Computed values

* Sn$_2$CuPtLa (No. 11): r²SCAN with the coupling to phonons Sommerfeld coefficient γ in r2SCAN 7.01 mJ/(mol K²)
* GaAg$_3$ (No. 187): r²SCAN with the coupling to phonons Sommerfeld coefficient γ in r2SCAN 3.13 mJ/(mol K²)